Calculated properties

Crystal, Symmetry, Case, Method, Result
rhombohedral Al7Ag2LaCa2, R-3m, "(01-12) facet, AgAl2 termination above Ca", r2SCAN meta-GGA, mean tensile surface stress (τ_11 + τ_22)/2 1.2 N/m
monoclinic Ga2Sr3P4, C2/c, "(001) facet, half a plane of Sr termination above GaP, from the bulk band edges", r2SCAN meta-GGA, E_vac − E_CBM 2.12 eV